DFT results

| crystal | space group | case | functional | d_min(Cl-Ta) [Å] |
|---|---|---|---|---|
| Ta2C | P-3m1 | Cl_i, another low-energy site, Cl takes the site of one C and kicks it out, Cl with 6 Ta neighbors and 0.01 Å from the nearest ideal C site, host C off-lattice | r²SCAN | 2.34 |